Q: What does r²SCAN+rVV10 give for the reaction O-SnBr3* + H2O → O-SnBr2(OH)* + HBr (co-reactant's ligand exchange; following O-H* + SnBr4 → O-SnBr3* + HBr; the grafted Sn is bonded to one O and one OH of the surface) on hydroxylated wurtzite ZnO(0001) (5.6 bridging OH nm⁻²) (slab model with a 1.08 nm² lateral cell) (remark: other bonds change too; the polar slab has an unscreened field; the reference surface relaxed to a lower form; the saddle covers only part of the step; the saddle may be that of another motion)?
A: The H-Br distance at the transition state (a bond that the reaction forms) is 2.59 Å, the Sn-O distance at the transition state (a bond that the reaction forms) is 4.02 Å, the O-H distance at the transition state (a bond that the reaction breaks) is 0.96 Å, the Zn-Br distance at the transition state (a bond that the reaction breaks) is 2.51 Å, the Sn-Br distance at the transition state (a bond that the reaction breaks) is 4.29 Å and the lower bound on the transition state's imaginary frequency is 52 cm-1.